Within r2SCAN, the Ge4S3SnTe2(11-20) surface in R3m, rhombohedral (4.0 Å slab) (remark: doubtful: it includes the strain energy of another functional's geometry) is found to have a surface energy of 0.10 J/m2.
the β-NaFeO2-type lithium indium disulfide(100) surface (10.3 Å slab) was studied in PBEsol, where its surface energy equals 0.54 J/m2.
Within r2SCAN, the (010) surface of ZrTi3N2 in Amm2 (3.5 Å film) is found to have a surface energy of 2.30 J/m2.
Within HSEsol, the (001) surface of Zr3CoBi in P21/m (13.9 Å film) (remark: doubtful: it includes the strain energy of another functional's geometry) is found to have a surface energy of 1.37 J/m2.
the CN2O3Ti6(100) surface in C2/m, monoclinic (6.4 Å slab) was studied in MACE-MPA-0 (machine-learned potential), where its surface energy equals 1.23 J/m2.
The (010) surface of TiV6Mo5 in Cmmm (12.9 Å film) was studied in r²SCAN+SOC, where its surface energy equals 2.79 J/m2.
the BeHSbSr(11-20) surface in P3m1, trigonal (8.4 Å slab) was studied in HSE06, where its surface energy equals 0.75 J/m2.
the CeO6Ti2(11-20) surface in P-31m, trigonal (10.1 Å slab) was studied in r²SCAN+rVV10, where its surface energy equals 1.29 J/m2.
the AsCaCu(110) surface in I4_1md, tetragonal (7.2 Å slab) was studied in HSE06 (remark: doubtful: it includes the strain energy of another functional's geometry), where its surface energy equals 0.77 J/m2.
Within PBEsol, the InZr5(100) surface in Cmmm, orthorhombic (6.6 Å slab) is found to have a surface energy of 1.71 J/m2.
Within SevenNet-l3i5 (machine-learned potential), the Hf6NO(10-10) surface in R-3, rhombohedral (8.0 Å slab) is found to have a surface energy of 1.16 J/m2.
Within PET-OMat-S (machine-learned potential), the (100) surface of CrIr2Rh in Ama2 (8.5 Å film) is found to have a surface energy of 2.40 J/m2.
Within HSE06, the C2SeTeZr4(11-20) surface in P-6m2, hexagonal (6.9 Å slab) (remark: doubtful: it includes the strain energy of another functional's geometry) is found to have a surface energy of 1.90 J/m2.
The (101) surface of Ba3Ti2O6 in I4/mmm (3.9 Å film) was studied in SevenNet-l3i5 (machine-learned potential), where its surface energy equals 0.42 J/m2.
The (100) surface of gadolinium sesquitelluride (Gd2Te3) in Pnma, orthorhombic (17.9 Å slab) was studied in HISS (remark: doubtful: it includes the strain energy of another functional's geometry), where its surface energy equals 0.45 J/m2.
Within HSE06, the BaPd2Sn2(100) surface in P4/nmm, tetragonal (7.1 Å slab) (remark: doubtful: it includes the strain energy of another functional's geometry) is found to have a surface energy of 0.78 J/m2.
The (110) surface of RhPtNiGa in F-43m (4.2 Å film) was studied in N12 (remark: doubtful: it includes the strain energy of another functional's geometry), where its surface energy equals 1.80 J/m2.
the CoNi5Pd2(001) surface in Immm, orthorhombic (22.5 Å slab) was studied in PBEsol, where its surface energy equals 2.40 J/m2.
The (11-20) surface of CaSn2Te3 in P-3m1 (11.1 Å film) was studied in r2SCAN, where its surface energy equals 0.44 J/m2.
Within r²SCAN+D3(BJ)-ATM, the BiLaO4(001) surface in C2/c, monoclinic (10.3 Å slab) is found to have a surface energy of 1.17 J/m2.
the Se6TlU2(100) surface in Immm, orthorhombic (5.9 Å slab) was studied in SevenNet-0 (machine-learned potential), where its surface energy equals 0.63 J/m2.
The (100) surface of B3N2As in I-4m2 (4.2 Å film) was studied in PBEsol+D3(BJ) (remark: doubtful: it includes the strain energy of another functional's geometry), where its surface energy equals 1.50 J/m2.
Within HSE06, the Cu2NiSn4(010) surface in C2/m, monoclinic (6.2 Å slab) (remark: doubtful: it includes the strain energy of another functional's geometry) is found to have a surface energy of 0.93 J/m2.
Within LDA, the MgNa2Se4Sn(100) surface in I-4, tetragonal (13.8 Å slab) (remark: doubtful: it includes the strain energy of another functional's geometry) is found to have a surface energy of 0.40 J/m2.
the CaPZr(100) surface in P4/nmm, tetragonal (10.2 Å slab) was studied in mBEEF (remark: doubtful: it includes the strain energy of another functional's geometry), where its surface energy equals 1.17 J/m2.
The (001) surface of TiTaO4 in P2/c (7.5 Å film) was studied in MACE-MPA-0 (machine-learned potential), where its surface energy equals 0.85 J/m2.
Within HSE12s, the Ge3Pt2W(010) surface in Pmc2_1, orthorhombic (9.3 Å slab) (remark: doubtful: it includes the strain energy of another functional's geometry) is found to have a surface energy of 2.51 J/m2.
The (110) surface of VB in I41/amd (5.3 Å film) was studied in MACE-MPA-0 (machine-learned potential), where its surface energy equals 3.39 J/m2.
The (11-20) surface of Hf4SbAs2P in P-6m2 (9.4 Å film) was studied in PBEsol, where its surface energy equals 1.64 J/m2.
Within r2SCAN, the TaW6(10-10) surface in R-3, rhombohedral (6.8 Å slab) is found to have a surface energy of 3.72 J/m2.
The (010) surface of CoCuInBi in Pmc21 (11.0 Å film) was studied in HSE06 (remark: doubtful: it includes the strain energy of another functional's geometry), where its surface energy equals 0.38 J/m2.
The (001) surface of IrPTe in P213 (12.0 Å film) was studied in LDA (remark: doubtful: it includes the strain energy of another functional's geometry), where its surface energy equals 1.54 J/m2.